CdHg2SeTe2 (space group Imm2), (100) surface, 6.8 Å film | HSE06 | calculated VBM–CBM gap 1.39 eV
In2Te (space group C2/m) | LDA | calculated VBM–CBM gap 0.00 eV
FeCoPt3Ni4 (space group Cm) | r2SCAN | calculated VBM–CBM gap 0.00 eV
(111)-oriented Cs2BiF6 surface (space group Fm-3m), 5.4 Å film | HSE06 | calculated VBM–CBM gap 0.00 eV
Ir3RhAl4 (space group I4/mmm), (100) surface, 10.6 Å film | HSE06 | calculated VBM–CBM gap 0.00 eV
BaRhCu2, (11-20) film, about 8 Å thick (on the ordered crystal's own axes), with Ag for the outermost Cu | PBEsol | calculated VBM–CBM gap 0.00 eV
Sc5ZrIn4 (space group P4/mmm), (110) surface, 4.6 Å film | HSE06 | calculated VBM–CBM gap 0.00 eV
(110)-oriented Nb3W4Mo surface (space group P4mm), 9.0 Å film | HSEsol | calculated VBM–CBM gap 0.00 eV